Calculated properties

Calculations on La$_3$CeO$_4$Cl$_4$ (space group Pmm2, #25) with r²SCAN+U shifted to the HSE06 gap yield an E$_{onset}$ (direct absorption, α = 1/μm) of 5.69 eV, a calculated absorption threshold measured from the band-gap energy of 2.16 eV, an E$_{onset}$ (direct absorption, α = 10/μm) of 7.35 eV, an α$_{direct}$ at λ = 589 nm of 0.00 per μm and an ideal solar conversion efficiency of a 0.5 micron thick PV cell without phonon-assisted absorption of 0.0 %.
With r²SCAN+rVV10 shifted to the HSE06 gap, we obtain for C12H15Cl2NO2S (space group Cc) an E$_{onset}$ (direct absorption, α = 1/μm) of 4.83 eV, a calculated absorption threshold measured from the band-gap energy of 0.02 eV, an E$_{onset}$ (direct absorption, α = 10/μm) of 4.84 eV, an α$_{direct}$ at λ = 589 nm of 0.00 per μm and an ideal solar conversion efficiency of a 0.5 micron thick PV cell without phonon-assisted absorption of 0.0 %.
With r²SCAN+rVV10 shifted to the HSE06 gap, we obtain for C$_5$H$_{12}$N$_2$S (space group C2/c, #15) an E$_{onset}$ (direct absorption, α = 1/μm) of 4.36 eV, a calculated absorption threshold measured from the band-gap energy of 0.13 eV, an E$_{onset}$ (direct absorption, α = 10/μm) of 4.53 eV, an α$_{direct}$ at λ = 589 nm of 0.00 per μm and an ideal solar conversion efficiency of a 0.5 micron thick PV cell without phonon-assisted absorption of 0.0 %.
With r²SCAN shifted to the HSE06 gap, we obtain for defect chalcopyrite CdAl2S4 (space group I-4) an E$_{onset}$ (direct absorption, α = 1/μm) of 4.05 eV, a calculated absorption threshold measured from the band-gap energy of 0.11 eV, an E$_{onset}$ (direct absorption, α = 10/μm) of 4.87 eV, an α$_{direct}$ at λ = 589 nm of 0.00 per μm and an ideal solar conversion efficiency of a 0.5 micron thick PV cell without phonon-assisted absorption of 0.0 %.